Simulation summary

gaseous Ti(OtBu)2, name: bis(tert-butoxo)titanium by ωB97X-D3(BJ) -> Ti–O interatomic distance (central atom to ligand) 1.818 angstrom, θ(O–Ti–O) 166 degrees
the first transition state in the aqueous cleavage of the Ti-O bond of TiF3-OTi(OH)3 (a cluster model of TiO2) by HF, 3 further explicit waters, etchant at 1 mol/L, a path on which the metal first binds the new group; at this point: Ti-F forms and 2 H transfers by B3LYP-D4/C-PCM -> Ti-O bond distance (bond to the leaving group) 1.795 angstrom, magnitude of the imaginary vibrational frequency 67 1/cm, length of the forming Ti–F bond 2.835 angstrom, forming bond–leaving group bond angle 74 degrees
Ti(OH)<sub>3</sub>-OTi(OH)<sub>3</sub> in an aqueous medium, before reaction begins at the bond denoted by the dash by B3LYP-D4/C-PCM -> Ti-O bond distance (bond to the leaving group) 1.803 angstrom
second transition state of Ti-O bond breaking during aqueous etching of TiO<sub>2</sub> with H<sub>3</sub>PO<sub>4</sub> (modeled by the TiF<sub>3</sub>-OTi(OH)<sub>3</sub> cluster), 3 further explicit waters, etchant at 1 mol/L, a path on which the metal first binds the new group; at this point: H transfer by B3LYP-D4/C-PCM -> Ti-O bond distance (bond to the leaving group) 2.010 angstrom, magnitude of the imaginary vibrational frequency 942 1/cm